Simulation summary

formula, space group, system, functional, remark, magnetic moment [μB/atom], expt.
Al7Co2Mn2, "C2/m, monoclinic", -, mBEEF, -, 0.6, -
Ir4Fe3Si, "I4/mmm, tetragonal", -, DFT-PBEsol, -, 0.0, -
FePd2Ga, P4/mmm, -, DFT-r2SCAN, -, 0.8, -
Al3MnY3SiGe, "P-6, hexagonal", spins alternating (10-10) planes, DFT-HSE06, -, 0.0, -
PdNiCo2, "P4/nmm, tetragonal", on the lattice of Co2PtPd, DFT-PBEsol, -, 1.1, -
Pd3FeB4, "Pmm2, orthorhombic", spins parallel, DFT (LDA), -, 0.1, -
PtCo3Fe2, "P-3m1, trigonal", -2.4% uniaxial strain along [0001], DFT-PBEsol, -, 1.7, -
U2Pd2Sn, P4/mbm, -, DFT (LDA), -, 0.8, -
CaMnPH, P63mc, on the lattice of CaZnPH, MS-B86bl, -, 1.2, -
ZnGdAsO, "P4/nmm, tetragonal", -, DFT-PBEsol, -, 1.8, -
LaCmBr3Cl3, "P-6, hexagonal", +3% uniaxial strain along [11-20], MVS, -, 0.9, -
Co2FeB2, P4/mbm, -, DFT (LDA), -, 0.4, -
PtNi3Cu2, P-3m1, -, MVS, -, 0.4, -
Co4Ga3Pb, P4/mmm, -, DFT-r2SCAN, -, 0.3, -
PdUSb, "P6_3/mmc, hexagonal", -, PBEsol+SOC, -, 0.7, -
RuCr3V2, "R-3m, rhombohedral", on the lattice of Ta2Cr3Ru, r2SCAN+SOC, -, 0.3, -
VMn2GaO6, R3, -1.6% biaxial strain in the (0001) plane, DFT-HSE06, -, 1.0, -
Pb2Mn2STe3, C2/m, on the lattice of Pb2Cd2STe3, SOGGA, -, 1.2, -
TiFe4Ir, F-43m, +1.2% uniaxial strain along [001], DFT-r2SCAN, doubtful, 1.7, -
Al8Cr, "I4/mmm, tetragonal", -, optB86b-vdW, -, 0.3, -
α-Fe, -, +2% biaxial strain in the (110) plane, OFR2, -, 2.2, "unstrained Fe (bcc, Im-3m): saturation moment per atom = 2.2 μB"
CrNiSb2, "P6_3/mmc, hexagonal", on the lattice of NiWSb2, BEEF-vdW, -, 0.7, -
CuK2C2O6, "Fdd2, orthorhombic", -, HISS, -, 0.1, -
CsCl-type FeRh, -, on the lattice of RhGa, DFT (LDA), -, 2.1, "unstrained FeRh (CsCl-type, Pm-3m): saturation moment per atom = 1.85 μB (polycrystal, 52.0 at.% Rh; high-temperature ferromagnetic phase, extrapolated to 0 K, magnetization)"